## GaNi2La2 (Immm)
SevenNet-l3i5 (machine-learned potential) results
lowest optical phonon at the zone centre (negative if imaginary): 71.80 cm⁻¹

## Ga5AlN6 (P3m1)
DFT-PBEsol results
lowest optical phonon at the zone centre (negative if imaginary): 77.78 cm⁻¹
mean lattice thermal conductivity at 300 K: 145.4 W/(m K)
lattice thermal conductivity across the c axis at 300 K: 170.5 W/(m K)
mean lattice thermal conductivity at 300 K with a single isotope of each element: 163.8 W/(m K)

## SnHgLi2SeTe3 (Cm), +2.4% uniaxial strain along [010]
PET-OMat-S (machine-learned potential) results
lowest optical phonon at the zone centre (negative if imaginary): 33.56 cm⁻¹

## ordered Sn0.125Si0.875 (I-42m), at 2 GPa
DFT-r2SCAN results
lowest optical phonon at the zone centre (negative if imaginary): 113.9 cm⁻¹
mean lattice thermal conductivity at 300 K: 43.45 W/(m K)
lattice thermal conductivity across the c axis at 300 K: 45.75 W/(m K)
lattice thermal conductivity along the c axis at 300 K: 38.85 W/(m K)
mean lattice thermal conductivity at 300 K with a single isotope of each element: 47.44 W/(m K)

## NiTa (P4/mmm)
HISS results
lowest optical phonon at the zone centre (negative if imaginary): 173.4 cm⁻¹

## BeSrSbH (P3m1)
PET-MAD-S 1.6 (machine-learned potential) results
lowest optical phonon at the zone centre (negative if imaginary): 120.9 cm⁻¹

## TiPt4Al3 (I4/mmm), on the lattice of TiRu4Al3
DFT-r2SCAN results
lowest optical phonon at the zone centre (negative if imaginary): 47.36 cm⁻¹

## AlCuFe (P4/nmm)
DFT-HSE06 results
lowest optical phonon at the zone centre (negative if imaginary): 125.2 cm⁻¹

## WZr2S2Se4 (P3m1)
rVV10 results
lowest optical phonon at the zone centre (negative if imaginary): 22.88 cm⁻¹

## RuZr2Si2 (Immm), +1% uniaxial strain along [001]
DFT-r2SCAN results
lowest optical phonon at the zone centre (negative if imaginary): 146.2 cm⁻¹

## SrBaNa2As2 (P-4m2)
DFT-HSE06 results
lowest optical phonon at the zone centre (negative if imaginary): 60.60 cm⁻¹

## WC-type RuB, +2.4% biaxial strain in the (11-20) plane
PET-OMAD-S (machine-learned potential) results
lowest optical phonon at the zone centre (negative if imaginary): 487.4 cm⁻¹

## InB4NAs4 (R3m), -2.4% biaxial strain in the (10-10) plane
MACE-MPA-0 (machine-learned potential) results
lowest optical phonon at the zone centre (negative if imaginary): 41.81 cm⁻¹

## Al2Si (P-3m1)
rVV10 results
lowest optical phonon at the zone centre (negative if imaginary): 175.4 cm⁻¹

## Ca4N2ClI (R-3m)
r2SCAN+D3(BJ)-ATM results
lowest optical phonon at the zone centre (negative if imaginary): 66.85 cm⁻¹
mean electronic relative permittivity: 4.753
long-wavelength refractive index (mean over directions): 2.180
birefringence (extraordinary less ordinary index): -0.055

## GaAl3BAs5 (R3m)
DFT-HSE06 results
lowest optical phonon at the zone centre (negative if imaginary): 52.25 cm⁻¹

## InCuSr2O3S (P4/nmm)
MACE-MPA-0 (machine-learned potential) results
lowest optical phonon at the zone centre (negative if imaginary): -69.97 cm⁻¹

## Al2In4P3Sb3 (P3m1), +0.8% uniaxial strain along [11-20]
MACE-MPA-0 (machine-learned potential) results
lowest optical phonon at the zone centre (negative if imaginary): 25.87 cm⁻¹

## Cd3Ni2Co (P4/mmm)
PET-OMat-S (machine-learned potential) results
lowest optical phonon at the zone centre (negative if imaginary): 92.41 cm⁻¹

## RhLi2CsCl6 (R-3), at 6 GPa
DFT-r2SCAN results
lowest optical phonon at the zone centre (negative if imaginary): 53.17 cm⁻¹

## D019 Fe3Ga (P63/mmc), +1.6% uniaxial strain along [0001], other dimensions held
DFT-r2SCAN results
lowest optical phonon at the zone centre (negative if imaginary): 17.46 cm⁻¹

## GaInSc4N6 (C2/m)
DFT-r2SCAN results
lowest optical phonon at the zone centre (negative if imaginary): 106.9 cm⁻¹

## BaCaPt2O6 (Amm2)
DFT-r2SCAN results
lowest optical phonon at the zone centre (negative if imaginary): 90.60 cm⁻¹
mean electronic relative permittivity: 7.078
long-wavelength refractive index (mean over directions): 2.660

## Pb7SSe5Te (R3m)
PET-OMat-S (machine-learned potential) results
lowest optical phonon at the zone centre (negative if imaginary): 18.14 cm⁻¹